tetragonal Mg3InN3 (P4/mmm) / TPSS / DOS within ~0.2 eV of EF: 0.398 states/eV per atom
trigonal GaAl3N2As2 (P3m1), cell parameters taken from GaAl3N2P2 / vdW-DF-cx / DOS within ~0.2 eV of EF: 0.075 states/eV per atom
hexagonal germanium (P-62m) / GGA-PBEsol / DOS within ~0.2 eV of EF: 0.478 states/eV per atom
L12 TiCo3 (Pm-3m), +2.4% biaxial strain in the (110) plane, other dimensions held / MS-B86bl (remark: doubtful) / DOS within ~0.2 eV of EF: 0.666 states/eV per atom / mean Fermi velocity ⟨vF⟩: 2.797 10⁵ m/s / degree of spin polarisation around EF: -91.39 % / highest spin magnetic moment among all atomic sites: 1.278 Bohr magnetons / energy relative to the unstrained structure: 13.37 meV/atom / mean in-plane stress (negative in compression): 8.245 GPa
rhombohedral BaRhAs2 (R-3m) / N12 / DOS within ~0.2 eV of EF: 0.387 states/eV per atom / mean Fermi velocity ⟨vF⟩: 5.967 10⁵ m/s
orthorhombic In4BSb5 (Imm2) / optB88-vdW / DOS within ~0.2 eV of EF: 0.055 states/eV per atom
hexagonal Hf2ScN (P63/mmc), +2.4% [11-20] uniaxial strain, lateral dimensions fixed / GGA-PBEsol / DOS within ~0.2 eV of EF: 1.024 states/eV per atom / energy relative to the unstrained structure: 7.331 meV/atom / uniaxial stress (tension positive): 5.676 GPa
Sr2FeO2F2 (I4/mmm) / r²SCAN / DOS within ~0.2 eV of EF: 0.093 states/eV per atom / degree of spin polarisation around EF: -43.09 % / highest spin magnetic moment among all atomic sites: 3.357 Bohr magnetons
monoclinic HfZrS2Te2 (Cm), -1% biaxial strain parallel to (100) / v2-sregTM / DOS within ~0.2 eV of EF: 0.113 states/eV per atom
tetragonal BeCuGe2As4 (I-42m) / vdW-DF3-opt2 / DOS within ~0.2 eV of EF: 0.382 states/eV per atom
V2AlC MAX phase (P63/mmc), -1% biaxial strain in the (10-10) plane / r²SCAN / DOS within ~0.2 eV of EF: 0.533 states/eV per atom / energy relative to the unstrained structure: 2.959 meV/atom / mean in-plane stress (negative in compression): -4.142 GPa
Ti4C5 (I4/m), on the lattice of Ti4N5 / GGA-PBEsol / DOS within ~0.2 eV of EF: 0.361 states/eV per atom